A15 W, (001) surface plane, slab thickness = 8.2 Å
functional: DFT-PBEsol
average DOS within approximately ±0.2 eV of the Fermi level: 0.819 states/eV per atom

Hf4CN (space group Cmmm), (010) surface plane, slab thickness = 11.4 Å
functional: r²SCAN+rVV10
average DOS within approximately ±0.2 eV of the Fermi level: 0.669 states/eV per atom

SnGe (space group R-3m)
functional: BLYP
average DOS within approximately ±0.2 eV of the Fermi level: 0.194 states/eV per atom

AlInAs2 (space group P-3m1)
functional: PBEsol+D3(BJ)
average DOS within approximately ±0.2 eV of the Fermi level: 0.380 states/eV per atom
average Fermi velocity: 6.529 10⁵ m/s

L12 FeNi3 (space group Pm-3m), (111) surface plane, slab thickness = 4.1 Å
functional: WC
average DOS within approximately ±0.2 eV of the Fermi level: 1.214 states/eV per atom
spin polarisation near the Fermi level: -66.67 %
highest spin magnetic moment among all atomic sites: 2.897 μB

Au, (110) surface plane, slab thickness = 8.7 Å
functional: PBEsol+D3(BJ)
average DOS within approximately ±0.2 eV of the Fermi level: 0.322 states/eV per atom

Pd, (111) surface plane, slab thickness = 4.5 Å
functional: RPBE
average DOS within approximately ±0.2 eV of the Fermi level: 2.368 states/eV per atom

Sn4Cu3Co (space group P-3m1), (10-10) surface plane, slab thickness = 7.0 Å
functional: DFT-PBE
average DOS within approximately ±0.2 eV of the Fermi level: 0.700 states/eV per atom

PtNiAl3 (space group P3m1), (11-20) surface, 8.3 Å film
functional: DFT (LDA)
average DOS within approximately ±0.2 eV of the Fermi level: 0.347 states/eV per atom

RhGe (space group Pnma), (001) surface, 6.5 Å film
functional: DFT (LDA)
remark: doubtful
average DOS within approximately ±0.2 eV of the Fermi level: 0.339 states/eV per atom

Pt3Sc2Si2, slab cut parallel to the (010) plane, thickness ~9 Å, Hf replacing the outermost Sc atoms
functional: DFT-PBEsol
average DOS within approximately ±0.2 eV of the Fermi level: 0.398 states/eV per atom

CuBaSbF (space group P4/nmm)
functional: DFT-r2SCAN
average DOS within approximately ±0.2 eV of the Fermi level: 0.345 states/eV per atom

TiHfSi2 (space group P21/m), (110) surface plane, slab thickness = 9.0 Å
functional: PW91
average DOS within approximately ±0.2 eV of the Fermi level: 0.717 states/eV per atom

NiPtSi2 (space group Pmc21), (010) surface plane, slab thickness = 17.3 Å
functional: DFT-PBEsol
average DOS within approximately ±0.2 eV of the Fermi level: 0.426 states/eV per atom

Au3CuSn4 (space group C2/m)
functional: DFT-PBE
average DOS within approximately ±0.2 eV of the Fermi level: 0.350 states/eV per atom

AlMnGe, slab cut parallel to the (100) plane, thickness ~10 Å, Fe replacing the outermost Mn atoms
functional: PBE+rVV10L
average DOS within approximately ±0.2 eV of the Fermi level: 0.537 states/eV per atom
spin polarisation near the Fermi level: -19.08 %
highest spin magnetic moment among all atomic sites: 2.353 μB